Q: What does PBE give for the (111) surface plane of inverse perovskite Sc3InN?
A: The surface energy γ is 1.67 J m⁻².

Task: estimate the r2SCAN result for the (011) surface of Pd4PbBi2P in Imm2.
Answer: surface energy γ 0.48 J m⁻²

Q: What does r2SCAN+rVV10 give for the (0001) surface plane of ZrGe2N4 in P-3m1?
A: The surface energy γ is 0.27 J m⁻².

Task: estimate the PBE result for the (110) surface of ThRu in Pm-3m.
Answer: surface energy γ 0.98 J m⁻²

Task: estimate the r2SCAN+rVV10 result for the (110) surface plane of CsCl-type thorium monotelluride.
Answer: surface energy γ 1.10 J m⁻²

Task: estimate the r2SCAN result for the (11-20) surface plane of Nd4HfTi3O14 in R-3m.
Answer: surface energy γ 1.25 J m⁻²

Q: What does PBE give for the (111) surface plane of YScCu2 in Fm-3m?
A: The surface energy γ is 1.26 J m⁻².

Task: estimate the r2SCAN result for the (10-13) surface plane of BaPdAl in P63/mmc.
Answer: surface energy γ 0.60 J m⁻²

Task: estimate the PBE result for the (100) surface plane of WPt in P4/mmm.
Answer: surface energy γ 2.45 J m⁻²

Q: What does r2SCAN give for the (0001) surface plane of Th7Rh3 in P63mc?
A: The surface energy γ is 1.23 J m⁻².

Q: What does r2SCAN give for the (0001) surface plane of RbKAl2Ge2 in P-3m1?
A: The surface energy γ is 0.43 J m⁻².

Task: estimate the PBE result for the (111) surface plane of YRu2 in Fd-3m (alternate slab termination).
Answer: surface energy γ 1.89 J m⁻²

Task: estimate the r2SCAN result for the (001) surface plane of AuTh2N2 in I4/mmm.
Answer: surface energy γ 0.87 J m⁻²

Task: estimate the r2SCAN+rVV10 result for the (111) surface plane of Y2OsHg in Fm-3m.
Answer: surface energy γ 1.45 J m⁻²

Q: What does PBE give for the (101) surface plane of Ni2Be in I4/mmm (nonmagnetic calculation)?
A: The surface energy γ is 2.44 J m⁻².

Task: estimate the PBE result for the (10-11) surface plane of BaPt2 in P6/mmm.
Answer: surface energy γ 0.87 J m⁻²

Task: estimate the r2SCAN result for the (11-21) surface plane of LiRh6As4 in P-6m2.
Answer: surface energy γ 1.42 J m⁻²

Task: estimate the PBE result for the (0001) surface of Cs2BaAu3Sn2 in R-3m.
Answer: surface energy γ 0.28 J m⁻²

Task: estimate the r2SCAN+D4 result for the (100) surface plane of MoS3Cl in C2.
Answer: surface energy γ 0.32 J m⁻²

Q: What does r2SCAN+rVV10 give for the (111) surface plane of Ra3ScPo2S3 in Fmm2?
A: The surface energy γ is 0.31 J m⁻².

Task: estimate the r2SCAN+D4 result for the (001) surface plane of CuKrBr in P4/nmm (alternate slab termination).
Answer: surface energy γ 0.07 J m⁻²

Q: What does r2SCAN+rVV10 give for the (001) surface plane of BiTh2N2 in I4/mmm?
A: The surface energy γ is 1.33 J m⁻².

Q: What does r2SCAN give for the (001) surface of SrLu11Ir12 in P4/mmm (another cut)?
A: The surface energy γ is 1.66 J m⁻².

Task: estimate the r2SCAN result for the (0001) surface plane of Zr5CuSn3 in P63/mcm.
Answer: surface energy γ 1.62 J m⁻²

Q: What does r2SCAN give for the (10-12) surface plane of Ti2HgN in P63/mmc?
A: The surface energy γ is 1.86 J m⁻².

Q: What does r2SCAN give for the (100) surface plane of LaPa3As4 in Pm-3m?
A: The surface energy γ is 0.88 J m⁻².

Q: What does PBE give for the (100) surface of rock-salt LaN in Fm-3m?
A: The surface energy γ is 0.49 J m⁻².

Task: estimate the r2SCAN+rVV10 result for the (0001) surface plane of Li4TeI2 in P-3m1.
Answer: surface energy γ 0.08 J m⁻²

Q: What does PBE give for the (11-21) surface plane of YOs3B2 in P6/mmm?
A: The surface energy γ is 2.31 J m⁻².

Q: What does r2SCAN give for the (110) surface plane of yttrium nickel borocarbide in I4/mmm (nonmagnetic calculation)?
A: The surface energy γ is 1.89 J m⁻².

Task: estimate the r2SCAN+rVV10 result for the (110) surface plane of YbPdBi in F-43m.
Answer: surface energy γ 1.13 J m⁻²

Q: What does r2SCAN give for the (11-20) surface of Mo5N6 in P63/mcm?
A: The surface energy γ is 2.66 J m⁻².